First-principles data

DFT-PBEsol gives neutral Sbᵢ in NiAu₂Sb₆ (space group P-31m) (27-atom host supercell, chemical potentials taken from the elemental phases) a defect formation enthalpy ΔH_f of 0.74 eV. DFT-r2SCAN gives neutral V_Te (site 1 of 7) in Pb₂Cd₅Te₇ (space group P1) (28-atom host supercell, chemical potentials taken from the elemental phases) (remark: doubtful: it includes the strain energy of another functional's geometry) a defect formation enthalpy ΔH_f of 2.29 eV. mBEEF gives a neutral H interstitial in HfPt4Se10 (space group P-3m1) (45-atom cell, from the pure elements) (remark: doubtful: it includes the strain energy of another functional's geometry) a defect formation enthalpy ΔH_f of 1.22 eV. DFT-HSE06 gives neutral V_As (site 1 of 2) in In₂Al₃As₄Sb (space group I-4m2) (30-atom host supercell, chemical potentials taken from the elemental phases) (remark: doubtful: it includes the strain energy of another functional's geometry) a defect formation enthalpy ΔH_f of 3.67 eV. AM05 predicts that neutral V_Mg in Mg₂Ni₃B (space group R-3m) (24-atom host supercell, chemical potentials taken from the elemental phases) (remark: doubtful: it includes the strain energy of another functional's geometry) has a defect formation enthalpy ΔH_f of 1.81 eV. rVV10 predicts that a neutral S vacancy (site 2 of 8) in WMo2SnS8 (space group P3m1) (36-atom cell, from the pure elements) has a defect formation enthalpy ΔH_f of 3.32 eV. PET-OMat-S (machine-learned potential) gives neutral Zr_In in Zr₄InSiC₂ (space group P-6m2) (32-atom host supercell, chemical potentials taken from the elemental phases) a defect formation enthalpy ΔH_f of 1.12 eV. PET-OMat-S (machine-learned potential) predicts that a neutral As vacancy in Ga3AsSb2 (space group Pmm2) (24-atom cell, from the pure elements) (remark: doubtful: a label or description may not fit the structure that was computed) has a defect formation enthalpy ΔH_f of 2.54 eV. SevenNet-l3i5 (machine-learned potential) gives neutral Mg_Cu in MgCu₂Zn₁₀ (space group P-1) (26-atom host supercell, chemical potentials taken from the elemental phases) a defect formation enthalpy ΔH_f of 0.44 eV. HSE06+D3(BJ) gives neutral V_Te (site 3 of 4) in Pt₅PdTe₁₂ (space group C2/m) (36-atom host supercell, chemical potentials taken from the elemental phases) (remark: doubtful: it includes the strain energy of another functional's geometry) a defect formation enthalpy ΔH_f of 2.48 eV. DFT-r2SCAN predicts that neutral Al_Se in CuAlSe₂ (copper aluminum selenide) (space group P4₂/m) (32-atom host supercell, chemical potentials taken from the elemental phases) has a defect formation enthalpy ΔH_f of 3.50 eV. rev-vdW-DF2 gives neutral V_In (8-fold site) in Mg₂RhIn₃ (space group Pmma) (24-atom host supercell, chemical potentials taken from the elemental phases) (remark: doubtful: it includes the strain energy of another functional's geometry) a defect formation enthalpy ΔH_f of 1.72 eV. DFT-r2SCAN gives neutral Y_Sc in Y₃ScO₆ (space group Cmc2₁) (40-atom host supercell, chemical potentials taken from the elemental phases) a defect formation enthalpy ΔH_f of 0.44 eV. DFT-HSE06 gives neutral Ta_Nb in Ta₂NbW₃ (space group Cmmm) (36-atom host supercell, chemical potentials taken from the elemental phases) (remark: doubtful: it includes the strain energy of another functional's geometry) a defect formation enthalpy ΔH_f of -0.11 eV. MACE-MPA-0 (machine-learned potential) predicts that a neutral La vacancy in LaBiO2Te (space group I4mm) (25-atom cell, from the pure elements) (remark: doubtful: the cell, or its vacuum, may be too small for this result) has a defect formation enthalpy ΔH_f of 7.62 eV. r²SCAN+D3(BJ)-ATM gives neutral Cl_Se in C₃Se₂Cl₄ (space group P2₁/m) (36-atom host supercell, chemical potentials taken from the elemental phases) a defect formation enthalpy ΔH_f of 0.78 eV. DFT-r2SCAN gives a neutral Si vacancy (site 2 of 5) in GeSi2 (space group P-4m2) (48-atom cell, Si-rich) a defect formation enthalpy ΔH_f of 3.26 eV. PET-OMat-S (machine-learned potential) gives neutral V_Sn in Ag₂SnSbTe₄ (space group P2/m) (32-atom host supercell, chemical potentials taken from the elemental phases) a defect formation enthalpy ΔH_f of 0.96 eV. DFT-PBEsol predicts that a neutral Ni-on-Pt antisite in Fe2PtPdNi8 (space group P4/mmm) (48-atom cell, from the pure elements) has a defect formation enthalpy ΔH_f of 0.01 eV. DFT-PBEsol gives neutral Hf_Pd (site 3 of 4) in LaHf₂Pd₉ (space group P4/mmm) (24-atom host supercell, chemical potentials taken from the elemental phases) a defect formation enthalpy ΔH_f of 2.35 eV. DFT-PBEsol gives a neutral Pd vacancy in K2PdF4 (space group P4/mmm) (28-atom cell, from the pure elements) (remark: doubtful) a defect formation enthalpy ΔH_f of 3.53 eV. N12 gives neutral Co_Y in YCoGe (space group P4/nmm) (24-atom host supercell, chemical potentials taken from the elemental phases) (remark: doubtful: it includes the strain energy of another functional's geometry) a defect formation enthalpy ΔH_f of 3.23 eV. DFT-PBEsol gives neutral Gaᵢ in MgAu₈Ga₂ (space group P-1) (33-atom host supercell, chemical potentials taken from the elemental phases) a defect formation enthalpy ΔH_f of 0.93 eV. SOGGA gives neutral Cᵢ in Ta₃W₁₃ (space group Amm2) (Ta-rich limit, 32-atom supercell) (remark: doubtful: it includes the strain energy of another functional's geometry) a defect formation enthalpy ΔH_f of 1.06 eV.